| compound | space group | case | theory | ionization potential [eV] |
|---|---|---|---|---|
| CdCl2 | R-3m | sheet, 5 layers | PBE0@PBE | 9.30 |